Compound; Symmetry; Functional; Other spins edge below the valence band top [eV]; Other spins edge above the conduction band bottom [eV]
orthorhombic UPr₂S₅; Pnma, no. 62; r2SCAN; 1.06; 0.31
GaAlVF6; P312; r2SCAN+U; 2.46; 0.07
triclinic Fe₂BiSi₂O₉; P1, no. 1; r2SCAN+U+rVV10; 0.17; 1.28
orthorhombic MnCu₂YSr₂O₇; Ima2, no. 46; r2SCAN+U; 0.19; 0.06
Ca2ScCrO6; P21/c; r2SCAN+U; 0.68; 1.05
monoclinic Os₂O₃F₇; P2₁/c, no. 14; r2SCAN+rVV10; 0.02; 0.05
trigonal PaGaKBr₆; P-31c, no. 163; r2SCAN+rVV10; 1.41; 0.40
triclinic V₅Nd₄Si₄O₂₂; P-1, no. 2; r2SCAN+U; 2.35; 0.75
Cs3Bi2PuTe6; C2/m; r2SCAN+rVV10; 0.52; 0.61
Na3Ca2UO6; C2/m; r2SCAN+U; 1.40; 0.09
monoclinic UTl₄Se₄; C2/m, no. 12; r2SCAN+rVV10; 0.62; 0.44
NaLaEuH6; P3; r2SCAN; 2.88; 0.15
tetragonal NpRb₃F₈; I4/mmm, no. 139; r2SCAN+U; 1.03; 1.32
triclinic FeCaF₆; P-1, no. 2; r2SCAN+U; 0.95; 1.77
monoclinic PaSm₂K₂Se₆; C2/m, no. 12; r2SCAN+rVV10; 1.75; 0.09
AmZr7O16; P1; r2SCAN; 0.67; 1.80
monoclinic UTl₂RbCl₈; P2/m, no. 10; r2SCAN+rVV10; 0.00; 0.29
triclinic NpCeNa₂Cl₈; P-1, no. 2; r2SCAN+U; 1.99; 0.85
monoclinic Ga₂MnI₂Cl₆; C2/m, no. 12; r2SCAN+U+rVV10; 0.01; 0.17
hexagonal Gd₃Se₄O₁₂F; P6₃mc, no. 186; r2SCAN; 0.05; 0.14
monoclinic Cs₄PaO₁₁C₃; C2/c, no. 15; r2SCAN; 0.11; 3.61
Cs3Li2CeBr8; P-3m1; r2SCAN+U; 0.22; 0.86
monoclinic lithium titanium pyrophosphate; P2₁, no. 4; r2SCAN+U; 2.55; 0.65
trigonal PaCdTlBr₆; P-31c, no. 163; r2SCAN+rVV10; 2.66; 0.37